formula; symmetry; case; theory; formation energy of a surface O vacancy [eV]
YFe2O5; P-1; -; r2SCAN+U; -0.11
Ca2FeAlO6; P2_1/c; element: O; r2SCAN+U; -0.53